NbVO₅ (P4/n); SCAN; formation energy: -2.74 eV/atom
Mg₁₀(CN₂)₉BrCl (P3̄m1); r2SCAN+rVV10; formation energy: -0.86 eV/atom
barium tungstate (BaWO₄) (P2₁/c); DFT-HSE06; formation energy: -2.64 eV/atom [observed: BaWO4 (I41/a): formation enthalpy -407.7 kcal/mol (298 K)]
NaPt8 (P-3m1); DFT-r2SCAN; formation energy: -0.09 eV/atom
Cs₂MgHfS₄ (Fddd); r2SCAN+rVV10; formation energy: -1.66 eV/atom
Mg₃ScHf₈Ti₄N₁₆ (I4/mmm); DFT-r2SCAN; formation energy: -1.84 eV/atom
KMg₃SbTe₂ (P6₃mc); DFT-r2SCAN; formation energy: -0.93 eV/atom
L10 FePd (P4/mmm); DFT-r2SCAN; formation energy: -0.12 eV/atom
LaHfAsS₂ (Pnma); r2SCAN+rVV10; formation energy: -1.86 eV/atom
Ti₃InB (Pm3̄m); DFT-r2SCAN; formation energy: -0.47 eV/atom
Ag₈In₈AsTe₇S₇At (P1); HSEsol; formation energy: -0.40 eV/atom
CaLaAg₃ (Cmcm); DFT-r2SCAN; formation energy: -0.28 eV/atom